| crystal | symmetry | system | functional | remark | base-10 logarithm of the number of vacancies per host atom needed to bind half of the nitrogen atoms at 100 °C | base-10 logarithm of the number of vacancies per host atom needed to bind half of the nitrogen atoms at 400 °C | base-10 logarithm of the number of vacancies per host atom needed to bind half of the nitrogen atoms at 800 °C |
|---|---|---|---|---|---|---|---|
| Au | Fm-3m, cubic | one nitrogen atom captured by a single vacancy | r2SCAN meta-GGA | not checked against measurements | -2.4 | -1.7 | -1.4 |
| Re | P6_3/mmc, hexagonal | one nitrogen atom captured by a single vacancy | r²SCAN+rVV10 on rescaled r²SCAN geometries | not checked against measurements | -14.2 | -8.2 | -5.5 |